DFT results

| crystal | space group | functional | lowest optical vibration [cm⁻¹] | highest vibration at Γ, with the longitudinal shift [cm⁻¹] |
|---|---|---|---|---|
| AlVO2F4 | Pc | r2SCAN+rVV10 | 104 | 1046 |